Simulation summary

r²SCAN+rVV10 gives Cs2AmBr5 in Pnma a net magnetic moment of 0.8 μB per atom.
r²SCAN+U predicts that Co<sub>7</sub>(TeO<sub>3</sub>)<sub>4</sub>Br<sub>6</sub> in C2/c, monoclinic has a mean Bader basin volume (Co) of 10.4 Å³, a mean Bader basin volume (Te) of 21.0 Å³, a mean Bader basin volume (Br) of 36.0 Å³ and a mean Bader basin volume (O) of 13.6 Å³.
r2SCAN gives K<sub>3</sub>RhF<sub>6</sub> in C2/m, monoclinic an electron mass (along b) of 6.0 m_e, an electron mass (at 15° from c) of 7.2 m_e and an electron mass (at 15° from the normal to the bc plane) of 9.0 m_e.
r²SCAN+rVV10 predicts that RbAg<sub>2</sub>TaTe<sub>4</sub> in Ama2, orthorhombic has an energy above hull of 5 meV/atom, a cohesive energy of 3.67 eV/atom, a density of 5.96 g/cm³ and a formation energy with spin-orbit coupling of -0.478 eV/atom.
r2SCAN predicts that Sr<sub>6</sub>InRu<sub>2</sub>O<sub>12</sub> in C2/m, monoclinic has a mean Bader basin volume (Sr) of 16.9 Å³, a mean Bader basin volume (In) of 10.4 Å³, a mean Bader basin volume (Ru) of 9.8 Å³ and a mean Bader basin volume (O) of 14.2 Å³.
r²SCAN+rVV10 predicts that IrHCl4 in #15 has an electron mass within layers of 1.6 m_e, an electron density of states mass of 8.0 m_e, an effective density of conduction states at 300 K of 5.7e+20 per cm³, a distance to the next conduction band of 0.00 eV, a hole mass of 4.1 m_e and a hole mass within layers of 2.9 m_e.
r²SCAN+U gives CaLaFeO<sub>4</sub> in C222<sub>1</sub>, orthorhombic a hole mass (along a) of 0.63 m_e, a hole mass (along c) of 0.65 m_e and a hole mass (along b) of 28 m_e.
r2SCAN predicts that V<sub>4</sub>Mn<sub>3</sub>Co in Pmmm, orthorhombic has a unscreened plasma energy of free electrons of 3.58 eV, a least unscreened plasma energy over polarisations of 3.23 eV, a lowest plasmon of 15.87 eV, a sunlight absorbed by an opaque piece of 43 %, a daylight through a 10 nm film of 19 % and a width of hyperbolic range of 0.00 eV.
r²SCAN+rVV10 gives FrRb<sub>4</sub>I<sub>5</sub> in R-3m, rhombohedral an energy above hull of 13 meV/atom, a density of 3.93 g/cm³ and a formation energy with spin-orbit coupling of -1.691 eV/atom.
r²SCAN+rVV10 predicts that Cs<sub>4</sub>MnAs<sub>2</sub>S<sub>8</sub> in P-1, triclinic has an elastic constant (C11) of 29.2 GPa, an elastic constant (C12) of 11.2 GPa, an elastic constant (C13) of 16.2 GPa, an elastic constant (C22) of 34.1 GPa, an elastic constant (C23) of 8.6 GPa and an elastic constant (C33) of 30.7 GPa.
r2SCAN gives Ca<sub>2</sub>NbPt<sub>3</sub>Si<sub>4</sub> in P-4m2, tetragonal an elastic constant (C11) of 176 GPa, an elastic constant (C12) of 101 GPa, an elastic constant (C13) of 111 GPa, an elastic constant (C33) of 195 GPa, an elastic constant (C44) of 50.1 GPa and an elastic constant (C66) of 48.6 GPa.
r2SCAN predicts that ordered Mg<sub>0.5</sub>Zn<sub>0.5</sub>Au in P4/mmm, tetragonal has a quadrupole coupling size (Zn) of 3.34 MHz and a highest NQR line (Zn) of 1.00 MHz.
r2SCAN predicts that RhPt<sub>6</sub>Zn in P4/mmm, tetragonal has a unscreened plasma energy of free electrons of 5.86 eV, a least unscreened plasma energy over polarisations of 5.78 eV, a plasmonic quality −ε1/ε2 at 633 nm of 0.80, a sunlight absorbed by an opaque piece of 26 %, a daylight through a 10 nm film of 18 % and a width of hyperbolic range of 0.00 eV.
r²SCAN+rVV10 predicts that RaSrSe<sub>2</sub> in R-3m, rhombohedral has a distance to the next valence band of 0.00 eV.
r2SCAN predicts that GaPuF<sub>6</sub> in R-3m, rhombohedral has a magnetisation of 0.40 T.
r2SCAN predicts that CrPd<sub>12</sub>Ag<sub>3</sub> in P4/mmm, tetragonal has a states at the Fermi level per eV per atom of its element (Cr 3d) of 1.46, a states at the Fermi level per eV per atom of its element (Pd 4d) of 1.34 and a states at the Fermi level per eV per atom of its element (Ag 4d) of 0.084.